First-principles data

## GdBrCl (Pm), (101) surface
r2SCAN+rVV10 results
remark: may be polar
surface energy: 0.48 J/m2